Within r²SCAN, SrCu4In (F-43m, cubic) is found to have an energy of formation of -0.08 eV/atom.
FrLiHgTeSe (C2221, orthorhombic) was studied in PBEsol+SOC, where its calculated smallest direct gap equals 0.462 eV.
TaRhRuCu (F-43m) was studied in r2SCAN+rVV10, where its density of states within about 0.2 eV of the Fermi level equals 1.047 states/eV per atom and its mean Fermi velocity equals 2.770 10⁵ m/s.
Ta3Mn3Ir3AlTl2 (Imm2, orthorhombic) was studied in r²SCAN, where its volume equals 15.3 Å³/atom.
BaAuIn3 (I4mm, tetragonal) was studied in r2SCAN-L, where its volume equals 28.4 Å³/atom.
Within HSE06, NbAsO5 (P4/n, tetragonal) is found to have a calculated smallest direct gap of 5.060 eV.
Pt2B (Pnnm, orthorhombic) was studied in PBEsol, where its energy of formation equals -0.25 eV/atom.
Within r²SCAN, rhombohedral LaCuO3 (-0.5% (10-10) biaxial strain) is found to have a density of states within about 0.2 eV of the Fermi level of 0.254 states/eV per atom, an energy relative to the unstrained cell of 0.445 meV/atom and a mean in-plane stress, positive in tension of -1.300 GPa.
Within PBEsol, LaYAgMg (P4mm, tetragonal) is found to have an elastic Debye temperature of 224.2 K.
KCuC2 (P4/mmm) was studied in HISS+SOC, where its elastic constant C13 equals 0.86 GPa, its elastic constant C33 equals 323.4 GPa, its elastic constant C44 equals 2.31 GPa and its Poisson's ratio (Hill average) equals 0.287.
Within r²SCAN, Li2TiO3 (Cmmm, orthorhombic) is found to have a hole mass (harmonic mean over directions) of 1.405 m_e.
Within r²SCAN, CaRuCu2 (R3m, rhombohedral) is found to have a volume of 18.8 Å³/atom.
LaCoP (I41md, tetragonal) (+1.6% biaxial strain in (001), no Poisson relaxation) was studied in PBEsol, where its density of states within about 0.2 eV of the Fermi level equals 1.043 states/eV per atom, its energy relative to the unstrained cell equals 7.719 meV/atom and its mean in-plane stress, positive in tension equals 4.062 GPa.
Within MACE-MPA-0+D3(BJ) (machine-learned potential), CuNbO3 (C2/m) (remark: without LO-TO splitting) is found to have a top optical phonon of 855 cm-1.
Within r²SCAN, GaAl4As4Bi (I-4m2, tetragonal) is found to have a volume of 24.5 Å³/atom.
Zr2TiS3Se3 (R3) was studied in rVV10, where its volume equals 23.4 Å³/atom.
RhAu2Zn3 (P4/mmm, tetragonal) was studied in r2SCAN+rVV10, where its volume equals 14.6 Å³/atom.
Ga2Al2N3P (P3m1, trigonal) (+1.6% biaxial strain in (0001), no Poisson relaxation) was studied in PET-OMat-S (machine-learned potential), where its lowest optical phonon at the zone centre (negative if imaginary) equals 79.59 cm⁻¹.
Within rVV10, As4S7 (P-1, triclinic) is found to have a bulk modulus of 21 GPa.
GeTe (Cmcm) was studied in SCAN+rVV10, where its density of states within about 0.2 eV of the Fermi level equals 0.192 states/eV per atom and its mean Fermi velocity equals 5.679 10⁵ m/s.
Within r²SCAN, CaCu4Sb2 (R-3m, rhombohedral) is found to have a density of states within about 0.2 eV of the Fermi level of 0.250 states/eV per atom.
ScRu2GeP (I4mm, tetragonal) (lattice parameters set to LaRu2GeP values) was studied in r²SCAN (remark: without LO-TO splitting), where its top optical phonon equals 334 cm-1.
Within r²SCAN, Mg2Sb2Se3SI2 (Cm, monoclinic) is found to have a mean electron mass of 0.37 m_e.
Within GFN1-xTB (tight binding), Pb3HgSe2Te2 (R-3m, rhombohedral) is found to have a shear modulus (Hill average) of 39.53 GPa, a Young's modulus (Hill average) of 102.9 GPa, an elastic constant C11 of 127.4 GPa, an elastic constant C12 of 47.80 GPa, an elastic constant C13 of 76.97 GPa and an elastic constant C33 of 125.1 GPa.